1. PtGe₂/In₂AsP(001) interface: r²SCAN interfacial energy per unit area (γ_int) 0.578 J/m²
2. PtGe/Si(110) interface: r²SCAN interfacial energy per unit area (γ_int) 0.143 J/m²
3. Ir/Ge(110) interface: r²SCAN interfacial energy per unit area (γ_int) 0.449 J/m²
4. Cr on BeTe(001): r²SCAN interfacial energy per unit area (γ_int) 2.10 J/m²
5. WC/CdSe(0001) interface: r²SCAN interfacial energy per unit area (γ_int) 1.94 J/m²
6. Sb/CdSe(0001̄) interface: r²SCAN interfacial energy per unit area (γ_int) 0.331 J/m²
7. Sc3Si5 on ZnS(110): r²SCAN interfacial energy per unit area (γ_int) -0.00188 J/m²
8. Pt/GaSb(001) interface: r²SCAN interfacial energy per unit area (γ_int) -1.38 J/m²
9. α-FeSi2 on BeTe(001): r²SCAN interfacial energy per unit area (γ_int) 1.75 J/m²
10. Ta/Si(001) interface: r²SCAN interfacial energy per unit area (γ_int) -0.196 J/m²
11. NiSi₂/ZnS(001) interface: r²SCAN interfacial energy per unit area (γ_int) 0.519 J/m²
12. Ti₃SiC₂/InP(001) interface: r²SCAN interfacial energy per unit area (γ_int) -0.627 J/m²
13. Zr₃Si₂/Si(001) interface: r²SCAN interfacial energy per unit area (γ_int) 0.954 J/m²
14. Ti₅Si₃/CdSe(0001) interface: r²SCAN interfacial energy per unit area (γ_int) -0.273 J/m²
15. Pt/Ga₂AsP(001) interface: r²SCAN interfacial energy per unit area (γ_int) -1.53 J/m²
16. Ba/Ge(111) interface: r²SCAN interfacial energy per unit area (γ_int) -1.54 J/m²
17. Eu/AlGaSb₂(110) interface: r²SCAN interfacial energy per unit area (γ_int) -2.46 J/m²
18. Ba on CdS(000-1): r²SCAN interfacial energy per unit area (γ_int) -4.83 J/m²
19. Sc/BP(001) interface: r²SCAN interfacial energy per unit area (γ_int) -1.59 J/m²
20. Ti₂AlN/ZnTe(001) interface: r²SCAN interfacial energy per unit area (γ_int) -0.374 J/m²
21. Gd₃Si₅/InAlP₂(001) interface: r²SCAN interfacial energy per unit area (γ_int) -0.213 J/m²
22. Sb/Si(001) interface: r²SCAN interfacial energy per unit area (γ_int) 0.512 J/m²
23. Ni/CdSe(0001̄) interface: r²SCAN interfacial energy per unit area (γ_int) 1.15 J/m²
24. MoSi₂/Cd₂SeTe(001) interface: r²SCAN interfacial energy per unit area (γ_int) 1.97 J/m²